amorphous InGaZnO4 with 6.9 OH per nm², band of the bend of OH bonded to two Zn (mixed with the bend of OH bonded to Ga; the higher in wavenumber of 2 such; one mode per cell) at the reacting site before the step O-SiH2(NEt2)* + H2O → O-SiH2(OH)* + HNEt2 (earlier: SiH2(NEt2)2 binds at O-H and loses NEt2 as HNEt2), 1.2 nm² cell
functional: r²SCAN+rVV10
remark: one small patch, and a learned potential made the glass
relative weight of the specified vibration in the band: 71 %

β-Si3N4(0001) surface terminated with 6.0 NH2 and 6.0 NH per nm², band of the twist of NH2 bonded to Hf and Si (mixed with the rock of NH2 bonded to Hf and Si; the lower in wavenumber of 2 such; one mode per cell) at the reacting site before the step N-HfCl2(NH2)* + NH3 → N-HfCl(NH2)2* + HCl (earlier: HfCl4 binds at N-H and loses Cl as HCl, then NH3 replaces the grafted group's Cl with NH2, releasing HCl), simulation cell of 1.5 nm²
functional: r²SCAN+rVV10
relative weight of the specified vibration in the band: 74 %

hydroxylated α-Al2O3(0001), with 15.3 bridging OH per nm², band of the bend of OH bonded to two Al (one mode per cell) at the reacting site after the step O-MoCl4* + H2O → O-MoCl3(OH)* + HCl (earlier: MoCl5 binds at O-H and loses Cl as HCl), 1.4 nm² cell
functional: r²SCAN+rVV10
remark: the product may have lower forms
relative weight of the specified vibration in the band: 76 %

SiO2(101) (α-cristobalite, 4.9 single silanols/nm²), band of the torsion of OH bonded to Si (mixed with the bend of OH bonded to Hf; one mode per cell) at the reacting site after the step Hf-O-H* + Ti(OMe)4 → Hf-O-Ti(OMe)3* + MeOH (earlier: HfCl4 binds at O-H and loses Cl as HCl, then H2O replaces the grafted group's Cl with OH, releasing HCl (three times)), simulation cell of 1.6 nm²
functional: r²SCAN+rVV10
remark: the product may have lower forms
relative weight of the specified vibration in the band: 60 %